DFT results

formula, space group, case, theory, remark, result
hydroxylated α-cristobalite SiO2(101) with 4.9 single silanols per nm², -, "reaction O-Sn(NMe2)3* + H → O-Sn(NMe2)2* + HNMe2 (ligand's removal by a hydrogen atom; following O-H* + Sn(NMe2)4 → O-Sn(NMe2)3* + HNMe2; the grafted Sn is bonded to one O of the surface), in-plane supercell area 1.63 nm²", r2SCAN+rVV10, not checked against measurements; a barrierless path may exist; a lower path may exist, TS energy vs. separated reactants -0.16 eV; reverse barrier height with respect to the products in their adsorbed state 2.55 eV
"bare, unpassivated NiSi(010) (space group No. 62, Pnma setting, b shortest)", -, "C atom (bonded to 3 H and Zn, and to Ni of the surface) of intact adsorbed ZnMe2, surface coverage 0.89 nm⁻²", RPBE ΔSCF on r2SCAN+rVV10 geometries, "not checked against measurements; the thin slab distorts; the surface is metastable, as it has a lower form; at best metastable, as a reacted form is lower", "core-level C 1s binding-energy shift (relative to C bonded to 3 H and Zn in gaseous ZnMe2, after adding the adsorbate-free surface's work function) -1.76 eV"
gas-phase ion-pair formation e⁻ + EtCOOH → CH3CHC(O)OH⁺ + H⁻ + e⁻, -, parent molecule: propionic acid, B2GP-PLYP-D3(BJ)//ωB97X-D3(BJ), not checked against measurements, thermodynamic threshold energy at 0 K 11.86 eV
gas-phase ion-pair formation e⁻ + Co(allyl)(CO)2 → Co(allyl)(CO)⁻ + CO⁺ + e⁻, -, -, r2SCAN-D4//ωB97X-D3(BJ), not checked against measurements; the double hybrid and the other functionals disagree, thermodynamic threshold energy at 0 K 14.73 eV
4H-silicon carbide, P63mc, "vacancy–arsenic complex (V_Si–As_Si), 4H polytype, charge -2, spin 1/2, on the quasi-cubic site of Si and the quasi-cubic site of Si, about C1 symmetry, nucleus: Si with 4 C at 1.83 to 1.90 Å, 1.83 Å from the atom with the most spin", HSE, the isotropic part lacks core polarization, ²⁹Si isotropic hyperfine coupling constant 34.0 MHz; silicon-29 dipolar hyperfine coupling constant (A∥ − A_iso)/2 0.84 MHz
gas-phase dissociation iPr-amd⁻ → CH3CNCH(CH3)2⁻ + NiPr, -, "parent molecule: the neutral radical of the N,N'-diisopropylacetamidinato ligand", ωB97M-V//ωB97X-D3(BJ), not checked against measurements, ΔE_diss(0 K) 4.70 eV
W(CO)6 adsorbed on bare monoclinic HfO2(-111), -, "coverage 0.76 per nm², intact", r2SCAN+rVV10, -, "total Bader charge summed over the adsorbate atoms, net of nuclear charge -0.20 e; vacuum-level change caused by the adsorbate 0.35 eV"
CH2CCHC(ads) → CHCCHC(ads) + H(ads) on the Ru(10-11) surface, -, -, harmonic transition-state theory on RPBE//rev-vdW-DF2, -, "log10 of the forward rate coefficient in s⁻¹ at 200 °C 9.8; log10 of the forward rate coefficient in s⁻¹ at 300 °C 10.4; log10 of the forward rate coefficient in s⁻¹ at 400 °C 10.8; log10 kb (s⁻¹ per site, unit coverages) at 300 °C 7.0"
HfZrO4, Pc, "F on O's site next to interstitial H, polar orthorhombic phase, Hf and Zr in alternate (001) planes, charge -2, at a 3-fold site of O, C1 symmetry, local vibrational mode: the 3rd highest of 3", HSE06 at r2SCAN's lattice, -, harmonic wavenumber for a supercell of 96 lattice sites with single-k-point sampling 872 1/cm
"MeNCH2 adsorbed on hydroxylated α-Al2O3(0001), with 15.3 bridging OH per nm²", -, 0.73 intact molecules per nm², r2SCAN+rVV10, -, "total Bader charge summed over the adsorbate atoms, net of nuclear charge 0.04 e; vacuum-level change caused by the adsorbate -0.45 eV"
a-Ga-Zn-O (cation ratio Ga:Zn = 2:1), -, nearest metal to an H on metal at interstitial H (charge -1), r²SCAN, such values missed their lab check; a learned potential made the glass; most sites include a lasting rearrangement of the glass; most sites probably have a lower form, "magnitude of the ⁷¹Ga quadrupole coupling constant C_Q, averaged over 4 sites where the metal is Ga 15.6 MHz; min abs(C_Q) of ⁷¹Ga for 4 sites with Ga as that atom 9.8 MHz; absolute ⁷¹Ga C_Q (highest of 4 sites where that metal is Ga) 26.9 MHz; 1σ spread of the ⁷¹Ga NQCC (C_Q, absolute value) across 4 Ga-occupied sites 7.8 MHz"
"atomic H adsorbed on Ge(100)-(2×1), with one H on each dimer atom", -, coverage of 0.78 nm⁻², r2SCAN+rVV10, "at best metastable, as a reacted form is lower in r2SCAN+rVV10; a bond of the surface opens", adsorption-induced deformation energy of the surface 1.99 eV; interaction energy of the deformed adsorbate and surface -3.34 eV; nonlocal vdW term of the adsorption energy -0.02 eV; ΔE_ZPE on adsorption 0.20 eV; maximum harmonic frequency of the adsorbate 2046 1/cm
beta-Ga2O3, C2/m, "vacancy of Ga, charge +1, spin 1, on the Ga site with 4 O at a mean 1.84 Å, about C1 symmetry, nucleus: Ga with 4 O at 1.80 to 1.99 Å, 6.39 Å from the atom with the most spin", r2SCAN on HSE06 geometries, "a lower, rearranged state exists; the state is in doubt", nuclear quadrupole coupling constant (NQCC) of gallium-69 50.4 MHz; net spin within the atom's Voronoi cell -0.002 electrons
clean TiSi2(001) with the C54 structure, -, "reaction Hf(OiPr)4 → C12H27HfO4* + H* (by C-H scission; Hf(OiPr)4 = tetraisopropoxohafnium), in-plane cell area 1.57 nm²", RPBE//r2SCAN+rVV10, not checked against measurements; the slab has a lower form, "reaction energy before product desorption, relative to the separated reactants 0.37 eV"
α-Si3N4, P31c, "Ti on Si's site, on the 6c site with 4 N neighbours at a mean 1.74 Å", DD-RSH-CAM, this charge state isn't settled, "r_min(Ti–N), charge state q = -2 2.00 angstrom; Ti dopant offset from the lattice site at q = -2 0.26 angstrom"
gas-phase ion-pair formation e⁻ + SiCl(OMe)3 → SiCl(OMe)2⁻ + OCH3⁺ (rearranged) + e⁻, -, -, PBE0-D3(BJ)//ωB97X-D3(BJ), not checked against measurements, thermodynamic threshold energy at 0 K 10.38 eV